First-principles data

Compound; Symmetry; Functional; Remark; Largest atomic moment [μB]; Magnetisation [T]; Size of the spin polarisation at Fermi level [%]; Lead of parallel spins over the best other order [meV per magnetic atom]
TmMn4Si2; #136; DFT (r2SCAN); 4f moments left out; 3.33; 0.00; 0.00; -219